amorphous-phase InGaZnO4, O atom (bonded to 1 In and 2 Ga; 2.78 Å from the defect) at an O vacancy holding two H (charge 0; as two H on metals; the missing O was bonded to 3 In and 1 Zn; nearest metals Zn at 1.9 Å, In at 2.2 Å, In at 2.2 Å, In at 2.3 Å and Zn at 3.0 Å) by LAK on r2SCAN geometries (remark: such values missed their lab check; a learned potential made the glass) -> ¹⁷O quadrupolar coupling constant C_Q 3.24 MHz